- bond cleavage in adsorbed SiBr4 yielding SiBr3* + Br* on the Mo/Si termination of tetragonal MoSi2(110): rev-vdW-DF2 (remark: the barrier may be too low, as DFT didn't follow the whole path) d(Br–Si) at the transition state for the bond being cleaved 3.89 Å, ν_imag of the transition state (magnitude, slab frozen) 25 cm-1, net Bader charge of the adsorbate at the transition state -0.92 e, zero-point energy correction to the forward activation energy 0.00 eV